Simulation summary

| Compound | Space group | Method | Remark | Energy of formation [eV per atom] |
|---|---|---|---|---|
| ordered AlZrTe₀.₅Se₀.₅ | P4mm, tetragonal | OFR2 | - | -0.34 |
| NiIn4 | I4/mmm | LAK | doubtful: it includes the strain energy of another functional's geometry | 0.05 |
| RhYP | I4₁md, tetragonal | HSE06 | - | -1.49 |
| Al₇Ir₂Ca | I4/mmm, tetragonal | MS-PBEl | doubtful: it includes the strain energy of another functional's geometry | -0.49 |
| WLiRbO₄ | P31c, trigonal | WC | doubtful: it includes the strain energy of another functional's geometry | -2.26 |
| Ge2Sn7C | Imm2 | LDA | doubtful: it includes the strain energy of another functional's geometry | 0.41 |
| GaAg | Pm3̄m, cubic | HSE06 | doubtful: it includes the strain energy of another functional's geometry | 0.08 |
| In₂TaZr₃C₂ | P3m1, trigonal | PBEsol | - | -0.71 |
| Pt4NiAl2Ru3 | Amm2 | r2SCAN-L | doubtful: it includes the strain energy of another functional's geometry | -0.31 |
| Zr₃Sb₄ | I4/mmm, tetragonal | r2SCAN | - | -0.63 |
| LaAgPb2Al | I-4m2 | HSE06 | doubtful: it includes the strain energy of another functional's geometry | -0.25 |
| WK₃O₄F | P4̄3m, cubic | PBEsol | - | -2.32 |
| ordered VSnS₂.₅Se₁.₅ | Pm, monoclinic | r2SCAN+D3(BJ) | doubtful: it includes the strain energy of another functional's geometry | -0.66 |
| stannite Cu2MnSnS4 | I-42m | PET-OMat-S (machine-learned potential) | - | -0.43 |
| Nb₃TiCN₃ | P3m1, trigonal | HSE06 | doubtful: it includes the strain energy of another functional's geometry | -1.13 |
| NbTl₂CsS₄ | I4̄2m, tetragonal | PBEsol | - | -0.84 |
| Ir₂Ru₅Si₂Ge₂ | P3m1, trigonal | r2SCAN | doubtful: it includes the strain energy of another functional's geometry | -0.13 |
| Pb4SnSTe2Se2 | C2/m | SevenNet-0 (machine-learned potential) | - | -0.47 |
| InNi₂Co₂U | Pm, monoclinic | LDA | doubtful: it includes the strain energy of another functional's geometry | -0.18 |
| Co₃FeB₄ | Pm, monoclinic | PET-OMat-S (machine-learned potential) | - | -0.37 |
| SnRb₂Cl₄I₂ | I4/mmm, tetragonal | PBEsol+D3(BJ) | - | -1.54 |
| Fe5Ir | Amm2 | HSE06 | doubtful: it includes the strain energy of another functional's geometry | 0.39 |
| AlInSrS₄ | P4/nbm, tetragonal | PBEsol | - | -1.29 |
| V₆C₃N | R3, rhombohedral | HSE06 | doubtful: it includes the strain energy of another functional's geometry | -0.77 |